Calculated properties

At the GGA-PBEsol level, the (11-20) surface of Al2CS [R3m] (8.5 Å film) shows a surface energy per unit area of 1.17 J/m^2.

According to PBE+D3(BJ), the (100) surface of LaCuOS [P4/nmm] (8.0 Å film) has an ionization energy of 3.97 eV.

According to PBE+D3(BJ), a 2D slab of LaYO2I2 [Imma] (2-layer slab) has an electron affinity of 2.80 eV.

At the LDA level, wurtzite CdS(10-10) surface (10.7 Å thick film) shows an ionization energy of 6.16 eV. Experiment gives CdS (P63mc) an ionisation energy of 7.21 eV.

According to HSE, a 2D slab of PbO has a calculated E_gap of 3.54 eV.

According to r²SCAN, LuSi2NbO8 [I-4m2] (remark: doubtful) has an electron effective mass m* of 2.35 m_e.

At the r²SCAN level, PbFCl(11-20) surface [P6_3/mmc] (6.4 Å thick film) shows an ionization energy of 6.46 eV.

At the GGA-PBEsol level, a Cl-on-S substitution (ClS) in Zr2CS MAX phase [P6_3/mmc] (with 25% chlorine) shows a D(E) averaged from about 0.4 eV below to about 0.4 eV above EF of 0.303 states/eV per atom.